Computed values

At the PBE level, wurtzite GaN (P63mc) (-3% uniaxial strain along [0001]) shows a strain energy of 11.45 meV per atom and a uniaxial stress (tension positive) of -10.18 GPa.
According to PET-MAD-S 1.6 (machine-learned potential), zinc-blende BeSe (F-43m) (-0.75% biaxial strain in the (001) plane) has a strain energy of 0.807 meV per atom and an average in-plane normal stress (+ tensile, − compressive) of -1.045 GPa.
At the PET-MAD-S 1.6 (machine-learned potential) level, hexagonal diamond Si (+2.25% shear strain between [1-100] and [11-20]) shows a strain energy of 1.545 meV per atom and a shear stress of 1.176 GPa.
At the PBEsol level, cubic SrF2 (Fm-3m, #225) (-2.4% biaxial strain in the (001) plane, other dimensions held) shows a strain energy of 11.93 meV per atom and an average in-plane normal stress (+ tensile, − compressive) of -4.643 GPa.
According to PET-OMAD-S+D3(BJ) (machine-learned potential), ScAlN2 (R-3m, #166) (+1.6% biaxial strain in the (0001) plane, other dimensions held) has a strain energy of 8.717 meV per atom and an average in-plane normal stress (+ tensile, − compressive) of 8.904 GPa.
At the PET-OMAD-S (machine-learned potential) level, GaAlP2 (P-4m2, #115) (+1.2% biaxial strain in the (110) plane) shows a strain energy of 2.104 meV per atom and an average in-plane normal stress (+ tensile, − compressive) of 1.382 GPa.
According to optB88-vdW, cubic BAs (F-43m, #216) (-1.5% uniaxial strain along [110]) has a strain energy of 2.944 meV per atom and a uniaxial stress (tension positive) of -4.512 GPa.
At the LAK level, GaAs (+3% biaxial strain in the (001) plane) shows a strain energy of 14.85 meV per atom and an average in-plane normal stress (+ tensile, − compressive) of 3.215 GPa.
At the PBEsol+D3(BJ) level, BN (F-43m, #216) (+0.5% biaxial strain in the (001) plane) shows a strain energy of 0.802 meV per atom and an average in-plane normal stress (+ tensile, − compressive) of 4.301 GPa.
According to Stillinger-Weber (force field), 2H-ZnS (+2.4% uniaxial strain along [0001], other dimensions held) has a strain energy of 3.423 meV per atom and a uniaxial stress (tension positive) of 2.323 GPa.
According to PET-OMAD-S (machine-learned potential), 6H-SiC (P63mc) (+0.8% uniaxial strain along [0001]) has a strain energy of 1.067 meV per atom and a uniaxial stress (tension positive) of 4.062 GPa.
At the PET-OMat-S (machine-learned potential) level, alpha-Li2O (+0.75% shear strain between [001] and [110]) shows a strain energy of 0.078 meV per atom and a shear stress of 0.425 GPa.
According to PET-MAD-S 1.6 (machine-learned potential), α-quartz SiO2 (+3.6% uniaxial strain along [0001], other dimensions held) has a strain energy of 5.273 meV per atom and a uniaxial stress (tension positive) of 3.621 GPa.
At the PBE level, HfSiC2 (P-4m2) (-1% uniaxial strain along [100]) shows a strain energy of 1.247 meV per atom and a uniaxial stress (tension positive) of -2.566 GPa.
At the PET-OMAD-S+D3(BJ) (machine-learned potential) level, rocksalt CaS (Fm-3m, #225) (+1.5% biaxial strain in the (001) plane, other dimensions held) shows a strain energy of 4.730 meV per atom and an average in-plane normal stress (+ tensile, − compressive) of 2.280 GPa.
At the MACE-MPA-0+D3(BJ) (machine-learned potential) level, 2H-SnS2 (+1.6% biaxial strain in the (0001) plane) shows a strain energy of 6.138 meV per atom and an average in-plane normal stress (+ tensile, − compressive) of 2.666 GPa.
At the PBE level, zincblende BeS (+3% uniaxial strain along [111], other dimensions held) shows a strain energy of 7.367 meV per atom and a uniaxial stress (tension positive) of 5.618 GPa.
At the SevenNet-l3i5 (machine-learned potential) level, Pt (+3% biaxial strain in the (001) plane, other dimensions held) shows a strain energy of 41.32 meV per atom and an average in-plane normal stress (+ tensile, − compressive) of 12.86 GPa.
According to PET-OMat-S (machine-learned potential), cubic Na3SbSe4 (I-43m, #217) (+1% biaxial strain in the (001) plane) has a strain energy of 0.512 meV per atom and an average in-plane normal stress (+ tensile, − compressive) of 0.292 GPa.
According to GFN1-xTB (tight binding), zincblende BeTe (+2.4% biaxial strain in the (110) plane) has a strain energy of 14.89 meV per atom and an average in-plane normal stress (+ tensile, − compressive) of 4.499 GPa.
According to r2SCAN+D4, AlB2P2As (I-4m2, #119) (+1% uniaxial strain along [001]) has a strain energy of 1.045 meV per atom and a uniaxial stress (tension positive) of 2.303 GPa.
According to CHGNet 0.3.0 (machine-learned potential), AlAs (-0.75% biaxial strain in the (110) plane) has a strain energy of 0.356 meV per atom and an average in-plane normal stress (+ tensile, − compressive) of -0.471 GPa.
According to PBEsol, CdTe (+1.5% biaxial strain in the (001) plane, other dimensions held) has a strain energy of 3.524 meV per atom and an average in-plane normal stress (+ tensile, − compressive) of 1.243 GPa.
According to PET-OMAD-S (machine-learned potential), AlN (+1% biaxial strain in the (0001) plane) has a strain energy of 2.835 meV per atom and an average in-plane normal stress (+ tensile, − compressive) of 4.226 GPa.